Calculated properties

CaYSn₂ in No. 38 | PBEsol | bulk modulus 56 GPa
GaIn₃P₃Sb in No. 8 | PBEsol | bulk modulus 59 GPa
SrMgAg in No. 129 | PBEsol | bulk modulus 33 GPa
CoPtNi₂ in No. 123 | PBEsol | bulk modulus 238 GPa